compound, system, theory, remark, result
V_O near the a-Al2O3/a-In3GaZn2O8 interface, "at a depth of 0.4 Å in amorphous Al2O3 from interface 2, with 2 Al and 2 Zn nearest neighbors", DFT-HSE06, one site in one model; one charge is only metastable; a lower structure may be missing; this method missed its lab check, (+2/+1) charge transition level above the VBM of amorphous In3GaZn2O8 4.45 eV; (+2/+1) charge transition level below the CBM of amorphous In3GaZn2O8 -2.18 eV; (+2/+1) charge transition level above the VBM of amorphous Al2O3 4.94 eV; (+2/+1) charge transition level below the CBM of amorphous Al2O3 0.50 eV; (+2/0) charge transition level above the VBM of amorphous In3GaZn2O8 3.33 eV; (+2/0) charge transition level below the CBM of amorphous In3GaZn2O8 -1.07 eV
bare W(110) surface, "Si2Cl6 adsorbed on a full inhibitor layer of aniline (bound by aniline → C6H6N* + ½ H2; 2.0 per nm²), less one molecule per cell,, 1.48 nm² of surface per supercell", transition-state theory on optB88-vdW//r2SCAN+rVV10, not checked against measurements; a better pose may have been missed; with estimated vibrations, activation energy for molecular desorption from the Arrhenius equation at 400 °C 0.73 eV; log10 of the molecular desorption rate constant in s⁻¹ at 250 °C 9.8; log10 of the molecular desorption rate constant in s⁻¹ at 400 °C 11.4; log10 of the molecular desorption rate constant in s⁻¹ at 550 °C 12.4